DFT results

Crystal & Symmetry & Case & Method & Remark & m_e* [m0] \\
\hline
In2Si2O7 & C2/m & - & GGA-PBEsol & - & 0.35 \\
GeBi₂Sb₂Te₇ & P3m1 & under biaxial strain of +1.5% in the (0001) plane, other dimensions fixed & rev-vdW-DF2 & doubtful: the gap is so narrow that the bands may be inverted & 0.11 \\
AlGa₂P₂As & I4̄m2 & - & r²SCAN & doubtful & 0.36 \\
ZrHfSi₂O₈ & Pm & - & r²SCAN & - & 2.09 \\
Cs2SiF6 & Fm-3m & on the lattice of Cs2GeF6 & r2SCAN+D3(BJ) & - & 0.52 \\
BAlN2 & P-6m2 & - & GGA-PBE & - & 0.55 \\
vacancy-ordered double perovskite cesium hexaiodoplatinate & - & at the lattice parameters of Rb₂PtI₆ & r²SCAN & - & 0.36 \\
NaBrF & I4/mmm & - & GGA-PBE & - & 0.69 \\